At the r2SCAN level, monoclinic Hf2NiGe2 (space group C2/m, no. 12) shows a mean imaginary part of the interband dielectric function from 800 to 2500 nm of 31.